Formula, Space group, System, Method, Result
MnCu3, I4/mmm, "(101) surface, ending in half a plane of Cu over Cu and Mn", DFT-r2SCAN, work function Φ 4.37 eV
(210) orthorhombic magnesium tetraborate surface, No. 63, "outermost layer O (out of B₃O₆), subsurface BO, B₂O₃ (out of B₃O₆), Mg, BO₃ (out of B₃O₆), BO, B₃O₅ (out of B₃O₆) and Mg", DFT-r2SCAN, occupied surface-state level above the bulk VBM 1.12 eV; E_CBM − E_SS (lowest unoccupied surface state) 1.14 eV; azimuthally averaged tensile surface stress 2.1 N/m